Simulation summary

[GGA-PBE] Pb2SSe (Imma) (remark: doubtful: the gap is so narrow that the bands may be inverted): electron band mass = 0.15 m0
[WC] Be2ZnCd3Se6 (P1): electron band mass = 0.12 m0
[PW91] Al2PAs (Cm) (remark: doubtful): electron band mass = 0.32 m0
[PBE+D3(BJ)] Ga4TeSe3 (P3m1), -0.5% uniaxial strain along [0001]: electron band mass = 0.08 m0
[GGA-PBEsol] KYZr2O6 (P4/mmm), on the lattice of KLaZr2O6 (remark: doubtful): electron band mass = 0.52 m0
[GGA-PBEsol] WMoSe4, sheet, +1% biaxial strain in its plane: electron band mass = 0.42 m0
[r²SCAN] Cs2HfMgBr6 (P-3m1): electron band mass = 1.13 m0
[rev-vdW-DF2] Hf3SSe5 (R3), -1% biaxial strain in the (0001) plane (remark: doubtful: the gap is so narrow that the bands may be inverted): electron band mass = 0.40 m0